First-principles data

| Compound | Space group | Method | Result |
|---|---|---|---|
| orthorhombic NiCoFeO<sub>4</sub> | No. 74 | r2SCAN+U | 3d orbital population per Ni atom (occupied states) 8.2; centroid of the occupied Ni 3d PDOS (E<sub>VBM</sub> = 0) -2.69 eV; 3d orbital population per Co atom (occupied states) 7.1; centroid of the occupied Co 3d PDOS (E<sub>VBM</sub> = 0) -2.85 eV; 3d orbital population per Fe atom (occupied states) 5.7; centroid of the occupied Fe 3d PDOS (E<sub>VBM</sub> = 0) -5.93 eV |
| cubic Ba<sub>4</sub>AgTa<sub>3</sub>O<sub>12</sub> | No. 229 | r2SCAN | 4d orbital population per Ag atom (occupied states) 9.8; centroid of the occupied Ag 4d PDOS (E<sub>VBM</sub> = 0) -2.26 eV; 5p orbital population per Ba atom (occupied states) 5.9; centroid of the occupied Ba 5p PDOS (E<sub>VBM</sub> = 0) -13.30 eV; 5d orbital population per Ta atom (occupied states) 2.4; centroid of the occupied Ta 5d PDOS (E<sub>VBM</sub> = 0) -5.98 eV |
| rhombohedral Cu<sub>6</sub>Zn<sub>8</sub>Si | No. 148 | r2SCAN | 3d orbital population per Cu atom (occupied states) 9.8; E<sub>F</sub>-referenced center of mass of the occupied Cu 3d partial DOS -3.60 eV; 3d orbital population per Zn atom (occupied states) 10; E<sub>F</sub>-referenced center of mass of the occupied Zn 3d partial DOS -7.41 eV; 3p orbital population per Si atom (occupied states) 3.6; E<sub>F</sub>-referenced center of mass of the occupied Si 3p partial DOS -3.98 eV |
| monoclinic BaRhF<sub>5</sub> | No. 15 | r2SCAN | 5p orbital population per Ba atom (occupied states) 5.9; centroid of the occupied Ba 5p PDOS (E<sub>VBM</sub> = 0) -11.04 eV; 4d orbital population per Rh atom (occupied states) 7.0; centroid of the occupied Rh 4d PDOS (E<sub>VBM</sub> = 0) -1.98 eV; 2p orbital population per F atom (occupied states) 5.7; centroid of the occupied F 2p PDOS (E<sub>VBM</sub> = 0) -4.19 eV |
| monoclinic La<sub>2</sub>PtSi | No. 11 | r2SCAN | 3p orbital population per Si atom (occupied states) 3.0; E<sub>F</sub>-referenced center of mass of the occupied Si 3p partial DOS -2.09 eV |
| Ac2PuO6 | Pnnm | r2SCAN+U | 5f orbital population per Pu atom (occupied states) 4.7; centroid of the occupied Pu 5f PDOS (E<sub>VBM</sub> = 0) -2.02 eV; 2p orbital population per O atom (occupied states) 4.6; centroid of the occupied O 2p PDOS (E<sub>VBM</sub> = 0) -2.41 eV |
| hexagonal Sc<sub>3</sub>Co<sub>2</sub>IrSn<sub>3</sub> | No. 189 | r2SCAN | 5s orbital population per Sn atom (occupied states) 1.4; E<sub>F</sub>-referenced center of mass of the occupied Sn 5s partial DOS -8.03 eV; 5p orbital population per Sn atom (occupied states) 3.1; E<sub>F</sub>-referenced center of mass of the occupied Sn 5p partial DOS -3.15 eV |
| monoclinic NaBiO<sub>2</sub> | No. 15 | r2SCAN | 6s orbital population per Bi atom (occupied states) 1.6; centroid of the occupied Bi 6s PDOS (E<sub>VBM</sub> = 0) -8.64 eV; 6p orbital population per Bi atom (occupied states) 1.5; centroid of the occupied Bi 6p PDOS (E<sub>VBM</sub> = 0) -3.57 eV; 2p orbital population per O atom (occupied states) 5.1; centroid of the occupied O 2p PDOS (E<sub>VBM</sub> = 0) -2.45 eV |
| orthorhombic Zr<sub>2</sub>TaRh<sub>3</sub> | No. 71 | r2SCAN | 4d orbital population per Zr atom (occupied states) 2.9; E<sub>F</sub>-referenced center of mass of the occupied Zr 4d partial DOS -2.60 eV; 5d orbital population per Ta atom (occupied states) 3.8; E<sub>F</sub>-referenced center of mass of the occupied Ta 5d partial DOS -3.52 eV; 4d orbital population per Rh atom (occupied states) 8.2; E<sub>F</sub>-referenced center of mass of the occupied Rh 4d partial DOS -3.37 eV |
| orthorhombic Sr<sub>2</sub>MgAu<sub>2</sub> | No. 71 | r2SCAN | 5d orbital population per Au atom (occupied states) 9.9; E<sub>F</sub>-referenced center of mass of the occupied Au 5d partial DOS -4.72 eV |
| monoclinic C<sub>4</sub>H<sub>3</sub>KN<sub>2</sub>O<sub>2</sub>S | No. 13 | r2SCAN+rVV10 | 2p orbital population per N atom (occupied states) 3.7; centroid of the occupied N 2p PDOS (E<sub>VBM</sub> = 0) -6.67 eV; 1s orbital population per H atom (occupied states) 0.6; centroid of the occupied H 1s PDOS (E<sub>VBM</sub> = 0) -7.52 eV; 3p orbital population per S atom (occupied states) 4.4; centroid of the occupied S 3p PDOS (E<sub>VBM</sub> = 0) -1.49 eV |
| rhombohedral La<sub>6</sub>NiRuIn<sub>2</sub> | No. 148 | r2SCAN | 4d orbital population per Ru atom (occupied states) 7.4; E<sub>F</sub>-referenced center of mass of the occupied Ru 4d partial DOS -2.72 eV; 5s orbital population per In atom (occupied states) 1.3; E<sub>F</sub>-referenced center of mass of the occupied In 5s partial DOS -4.98 eV; 5p orbital population per In atom (occupied states) 2.4; E<sub>F</sub>-referenced center of mass of the occupied In 5p partial DOS -0.92 eV |